{"compound": "BiSbTe3", "system": "sheet, under +0.8% of biaxial strain in its plane", "method": "DFT-PBEsol", "valence band maximum below the vacuum level [eV]": 5.2}
{"compound": "6R-PbI2", "space_group": "R-3m", "system": "sheet, 2 layers", "method": "hybrid DFT (HSE06)", "valence band maximum below the vacuum level [eV]": 6.8}
{"compound": "Ag", "space_group": "R-3m", "system": "(0001) surface, 7.1 Å film", "method": "SCC-DFTB (tight binding)", "average DOS within approximately ±0.2 eV of the Fermi level [states/eV per atom]": 0.369}
{"compound": "trigonal Ti3CN2", "space_group": "P-3m1, #164", "system": "neutral H_{i} center, 48-site supercell, all Δμ = 0 relative to the elemental phases", "method": "SevenNet-0 (machine-learned potential)", "formation enthalpy [eV]": 1.5}